Computed values

Sr2RuAuSi2 (P-4m2, no. 115); WC; mean density of states in a window of roughly ±0.2 eV centred on EF: 0.409 states/eV per atom
Au3AgZn4 (R-3m, no. 166); PET-OMat-S (machine-learned potential); Voigt–Reuss–Hill shear modulus: 18.15 GPa; isotropic Young's modulus in the Voigt–Reuss–Hill (VRH) scheme: 51.41 GPa; elastic constant C11: 149.6 GPa; elastic constant C12: 88.11 GPa; elastic constant C13: 70.85 GPa; elastic constant C33: 162.3 GPa